Computed values

rev-vdW-DF2 predicts that Ni(iPr-amd)2 adsorbed on Al/Ni-terminated NiAl(110) precovered with 12.2 Al per nm² (1.64 nm² cell, iPr-amd: N,N'-diisopropylacetamidinate) (remark: the surface itself rearranges) has a shortest bond from adsorbate Ni to surface Al of 2.35 Å.